Computed values

When ZrTi2SSe5 (space group Cm) is calculated with rVV10, the electronic DOS in a window of about ±0.4 eV centered on the Fermi energy is 0.344 states/eV per atom and the max. Γ phonon freq. (computed cell) is 301.7 cm⁻¹.

We ran PET-OMat-S (machine-learned potential) on ordered BaGa0.5Al0.5 (space group R3m, #160) (+4.5% biaxial strain in the (0001) plane) and found that its volume per atom is 43.9 Å3/atom.

We ran HSE06 hybrid DFT on FeNb2PtSn2 (space group I-42d, #122) (+3% biaxial strain in the (100) plane) and found that its lattice parameter c is 12.42 Å, its theoretical density is 9.680 g cm⁻³, its mean distance to the closest neighbouring atom is 2.619 Å, its shortest Sn–neighbor distance in the first coordination shell is 2.623 Å, its d_max from Sn to its first coordination shell is 3.338 Å and its strain component in the direction normal to (100) is -2.285 %.

When KCaI2Br (space group P1) (+2% biaxial strain in the (001) plane) is calculated with GW (G₀W₀@r2SCAN), the computed minimum direct band gap is 6.350 eV.

We ran vdW-DF2 on TiNbO4 (space group I-4m2) and found that its net magnetic moment μ is 0.12 μ_B/atom.

When HgMg5S3Se3 (space group P3m1, #156) is calculated with r2SCAN meta-GGA, the volume per atom is 25.0 Å3/atom.

We ran rVV10 on PtClBr3 (space group Cc) and found that its volume per atom is 26.9 Å3/atom.

When Ga4P2BiSb (space group P-4m2) is calculated with PET-OMAD-S (machine-learned potential), the incompressibility is 58 GPa.

We ran r2SCAN meta-GGA on AuInSb2 (space group Cmmm, #65) and found that its electronic DOS in a window of about ±0.2 eV centered on the Fermi energy is 0.517 states/eV per atom, its direction-averaged ω_p is 6.795 eV and its directionally averaged resistivity–mean free path product is 10.66 10⁻¹⁶ Ω m².

When AsBaMnNiSb (space group C222_1, #20) is calculated with HSE06 hybrid DFT (remark: doubtful), the ΔE_f is -0.72 eV/atom.

When AlC2Nb4Ru (space group P-6m2, #187) is calculated with DFT-LDA, the computed bandgap is 0.00 eV.

We ran MACE-MPA-0 (machine-learned potential) on K3HfZr2Te6 (space group Cm) and found that its speed of sound (shear waves, polycrystal) is 1.747 km/s and its elastic Debye temperature θ_D is 182.3 K.

When HfIrRhSn (space group I-4m2, #119) is calculated with r2SCAN meta-GGA, the electronic DOS in a window of about ±0.2 eV centered on the Fermi energy is 0.273 states/eV per atom and the average band velocity magnitude at E_F is 2.821 10⁵ m/s.

When CdZn2SSe2 (space group Cm) is calculated with PET-MAD-S 1.6 (machine-learned potential), the volume per atom is 23.4 Å3/atom.

When Hf2InS (space group R3m, #160) is calculated with r2SCAN+rVV10, the volume per atom is 19.7 Å3/atom.

We ran PET-MAD-S 1.6 (machine-learned potential) on changchengite (BiIrS) and found that its max. Γ phonon freq. (computed cell) is 315.8 cm⁻¹.